Calculated properties

Q: What does r²SCAN+U give for ScCrO4 (Fddd, No. 70)?
A: The volume per atom is 11.6 Å^3/atom.

Q: What does HSE06 give for Cs3CuCd2Cl9 (P-3m1, No. 164)?
A: The calculated direct band gap is 1.31 eV.

Q: What does r2SCAN give for La2Ni4SnP3 (P-4m2, No. 115)?
A: The total DOS at the Fermi energy calculated with SOC is 0.57 per eV per atom.

Q: What does r²SCAN+rVV10 give for Rb2YGaBr6 (P21/c, No. 14)?
A: The zz component of the Rb electric-field-gradient tensor in its principal axis system is -1.32 ×10²¹ V/m², the Rb quadrupolar asymmetry parameter ηQ is 0.30, the magnitude of the Rb quadrupole coupling constant is 4.25 MHz, the frequency of the uppermost Rb NQR line is 2.16 MHz, the zz component of the Y electric-field-gradient tensor in its principal axis system is 0.90 ×10²¹ V/m² and the Y quadrupolar asymmetry parameter ηQ is 0.47.

Q: What does r2SCAN give for Y2(SeO3)3 (yttrium(III) selenite) (P-1, No. 2)?
A: The electron band mass is 2.10 m_0.

Task: estimate the r2SCAN result for SrRhAgGe (P4/nmm, No. 129).
Answer: g(EF) 0.44 per eV per atom

Task: estimate the r2SCAN result for Ta4NbRu (Cmmm).
Answer: ε″ (interband, 3 eV) 21 and ε″ (interband, 5 eV) 13

Q: What does r2SCAN give for rhombohedral yttrium oxide fluoride (R-3m, No. 166)?
A: The E(VB) − E(VB−1) is 0.36 eV.

Task: estimate the r²SCAN+rVV10 result for Sn-119 Moessbauer spectrometry of PbSn5Cl12 (C2/m, No. 12).
Answer: mean IS (vs. CaSnO3 or SnO2) 4.41 mm/s

Q: What does r2SCAN give for La6Ag5Sb (Immm, No. 71)?
A: The average Bader charge of La is 1.28 e, the average Bader charge of Ag is -1.21 e and the average Bader charge of Sb is -1.61 e.

Q: What does r2SCAN give for Ba2AuZnSn2 (P-6m2)?
A: The per-atom electron population of the occupied Sn(5s) states is 1.7, the EF-referenced center of mass of the occupied Sn 5s partial DOS is -6.89 eV, the per-atom electron population of the occupied Sn(5p) states is 3.9 and the EF-referenced center of mass of the occupied Sn 5p partial DOS is -1.51 eV.

Q: What does r²SCAN+rVV10 give for C10H24Mn2O14 (P-1, No. 2)?
A: The E_above_hull is 67 meV atom⁻¹, the atomization energy per atom is 4.47 eV per atom and the density is 1.85 g cm⁻³.

Task: estimate the r2SCAN result for ZrPS (P4/nmm, No. 129).
Answer: intensity reflection coefficient at 450 nm 38 %, intensity reflection coefficient at 550 nm 40 %, intensity reflection coefficient at 633 nm 43 % and intensity reflection coefficient at 650 nm 44 %

Q: What does r2SCAN give for Sr2PdPtIn4 (Amm2, No. 38)?
A: The CIELAB lightness L* is 77, the CIELAB a* is 0.00, the b* value is -2 and the chroma C* is 2.

Q: What does r2SCAN give for Zr3Co2RhGa3 (P-62m)?
A: The optical absorption per unit volume of a small spherical particle in water between 400 and 700 nm is 10 μm²/μm³ and the optical absorption per unit volume of a small spherical particle in water between 700 and 1350 nm is 3.7 μm²/μm³.

Task: estimate the r2SCAN result for Cu3Si (I4/mmm).
Answer: ε″ (interband, 3 eV) 9.8 and ε″ (interband, 5 eV) 8.2